CsH2PO3Se (space group #8) by r2SCAN shifted to the HSE06 gap -> onset of direct absorption at 1 per μm 5.16 eV, theoretical onset above band gap 0.09 eV, onset of direct absorption at 10 per μm 6.03 eV, direct absorption at 589 nm 0.00 per μm, efficiency of an ideal solar cell 0.5 μm thick by direct absorption 0.0 %
PrInO3 perovskite by r2SCAN shifted to the HSE06 gap (remark: 4f levels left out) -> onset of direct absorption at 1 per μm 4.69 eV, theoretical onset above band gap 0.48 eV, onset of direct absorption at 10 per μm 5.24 eV, direct absorption at 589 nm 0.00 per μm, efficiency of an ideal solar cell 0.5 μm thick by direct absorption 0.0 %
Cd3MnBr8 (space group R-3m) by r2SCAN+U+rVV10 shifted to the HSE06 gap -> onset of direct absorption at 1 per μm 4.37 eV, theoretical onset above band gap 0.67 eV, onset of direct absorption at 10 per μm 5.03 eV, direct absorption at 589 nm 0.00 per μm, efficiency of an ideal solar cell 0.5 μm thick by direct absorption 0.0 %
BiGaF6 (space group #148) by r2SCAN shifted to the HSE06 gap -> onset of direct absorption at 1 per μm 6.68 eV, theoretical onset above band gap 0.24 eV, onset of direct absorption at 10 per μm 6.91 eV, direct absorption at 589 nm 0.00 per μm, efficiency of an ideal solar cell 0.5 μm thick by direct absorption 0.0 %
CsAlSiO4 (space group #33) by r2SCAN shifted to the HSE06 gap -> onset of direct absorption at 1 per μm 7.80 eV, theoretical onset above band gap 1.41 eV, onset of direct absorption at 10 per μm 8.21 eV, direct absorption at 589 nm 0.00 per μm, efficiency of an ideal solar cell 0.5 μm thick by direct absorption 0.0 %
PbCl2-type BaF2 by r2SCAN shifted to the HSE06 gap -> onset of direct absorption at 1 per μm 9.36 eV, theoretical onset above band gap 0.25 eV, onset of direct absorption at 10 per μm 9.99 eV, direct absorption at 589 nm 0.00 per μm, efficiency of an ideal solar cell 0.5 μm thick by direct absorption 0.0 %
NaCdVO4 (space group Cmcm) by r2SCAN shifted to the HSE06 gap -> onset of direct absorption at 1 per μm 4.85 eV, theoretical onset above band gap 0.15 eV, onset of direct absorption at 10 per μm 5.19 eV, direct absorption at 589 nm 0.00 per μm, efficiency of an ideal solar cell 0.5 μm thick by direct absorption 0.0 %
K3La2InS6 (space group #12) by r2SCAN+rVV10 shifted to the HSE06 gap -> onset of direct absorption at 1 per μm 3.09 eV, theoretical onset above band gap 0.15 eV, onset of direct absorption at 10 per μm 3.29 eV, direct absorption at 589 nm 0.00 per μm, efficiency of an ideal solar cell 0.5 μm thick by direct absorption 3.4 %